First-principles data

| formula | symmetry | case | method | remark | result |
|---|---|---|---|---|---|
| orthorhombic Hg2SeTe | Pmmm, no. 47 | - | DFT-r2SCAN | - | density 9.665 g/cm³; mean distance to the nearest neighbour 2.963 Å; lattice constant a 4.195 Å; lattice constant b 4.200 Å; lattice constant c 5.926 Å; mean distance from the Hg site to its 6 nearest neighbours 2.966 Å |
| tetragonal CsScCl4 | P4_2/nmc, no. 137 | - | PET-OMat-S+D3(BJ) (machine-learned potential) | - | volume 37.1 Å³/atom |
| Hg5Zn3SSe7 | R3m | - | DFT-PBEsol | - | volume 26.0 Å³/atom |
| hexagonal close-packed ruthenium metal | - | +2% equibiaxial strain in (0001), other strain components zero | EAM (force field) | - | lowest optical phonon at the zone centre (negative if imaginary) 190.1 cm⁻¹ |
| orthorhombic GeSi5 | Pmma, no. 51 | pressure: 4.5 GPa | GFN1-xTB (tight binding) | - | hole mass (harmonic mean over directions) 0.269 m_e |
| trigonal Cu2CdHfO4 | P-3m1, no. 164 | - | DFT-r2SCAN | - | formation energy -1.52 eV/atom |
| trigonal Cu2GaAlO4 | P-3m1, no. 164 | +2.4% biaxial strain parallel to (10-10) | DFT-PBEsol | - | lowest optical phonon at the zone centre (negative if imaginary) 70.02 cm⁻¹ |
| tetragonal HfSn3S8 | I-42m, no. 121 | - | DFT-PBE | - | formation energy -0.48 eV/atom |
| trigonal Zr5TaC4 | P3m1, no. 156 | - | PET-OMat-S (machine-learned potential) | - | lowest optical phonon at the zone centre (negative if imaginary) -38.54 cm⁻¹ |
| hexagonal InGaS2 | P-6m2, no. 187 | +4.5% equibiaxial strain in (0001), other strain components zero | optB88-vdW | - | lowest optical phonon at the zone centre (negative if imaginary) 31.77 cm⁻¹ |
| monoclinic Ti3Ni3Al2 | Pm, no. 6 | under uniaxial strain of -2% in the [001] direction | DFT-PBEsol | - | density of states within about 0.2 eV of the Fermi level 0.885 states/eV per atom; energy relative to the unstrained cell 3.947 meV/atom; uniaxial stress, positive in tension -4.679 GPa |
| monoclinic InGaAlP3 | Cm, no. 8 | Cm ordering, 71% unlike pairs | DFT (LDA) | - | theoretical band gap 1.30 eV |
| orthorhombic CuTaS3 | Pnma, no. 62 | under uniaxial strain of -0.75% in the [001] direction | GLLB-SC | - | electron effective mass 0.93 m_e |
| orthorhombic Hf4TiC5 | Immm, no. 71 | +0.8% biaxial strain parallel to (100) | MACE-MPA-0 (machine-learned potential) | - | volume 12.3 Å³/atom |
| WMoO6 | Amm2 | at 1.5 GPa | GLLB-SC | doubtful | electron effective mass 0.58 m_e |
| cubic In2PAs | F-43m, no. 216 | -2.4% equibiaxial strain in (001), other strain components zero | AM05 | - | theoretical band gap 0.35 eV |